Simulation summary

## Al3BAs4 (R3m), neutral As-on-B antisite, 32-atom cell, from the pure elements
rSCAN results
remark: doubtful: it includes the strain energy of another functional's geometry
defect formation energy: -0.26 eV

## MoOSe (No. 198), Mo_Se⁰ center, 24-atom cell, from the pure elements
r²SCAN+rVV10 results
remark: doubtful: it includes the strain energy of another functional's geometry
defect formation energy: 2.39 eV

## ordered Sn₀.₅Ge₁.₅SiN₄ (No. 6), Sn_Si⁰ center (site 2 of 2), 42-atom cell, from the pure elements
GGA-PBEsol results
defect formation energy: 3.73 eV

## rocksalt LiBr, V_Br⁰ center, 54-atom cell, Br-rich
GGA-PBEsol results
remark: doubtful: it includes the strain energy of another functional's geometry
defect formation energy: 4.26 eV